Computed values

## lead hafnium molybdenum oxide (Pb4HfMo3O15) in P21, monoclinic
r2SCAN+U results
heat of formation: -1.99 eV per atom

## MnLa2BaTeS4 in I4/mcm, tetragonal, wavelength: 193
HSE06 with independent particles, at long wavelengths results
independent-particle refractive index n(λ → ∞) from the HSE06 band structure: 2.52
static birefringence Δn (HSE06, IPA): 0.082

## Ba3V2Se8 in I-43d
r²SCAN results
heat of formation: -1.52 eV per atom

## ordered NaInSb3.5As0.5 in P21/m, monoclinic
HSEsol results
theoretical energy band gap: 0.56 eV

## diphosphorus trisulfide in C2, monoclinic
r2SCAN+rVV10 results
bulk modulus B: 20 GPa

## ordered CsRbAgIn2.5Ga0.5Te6 in C2/c, monoclinic
r²SCAN results
bulk modulus B: 21 GPa

## cesium lithium copper selenide (Cs2LiCu5Se6) in P-4m2, tetragonal
r²SCAN results
volume per atom: 23.1 Å³/atom

## Tc2Ru2C in P63/mmc
r²SCAN results
bulk modulus B: 342 GPa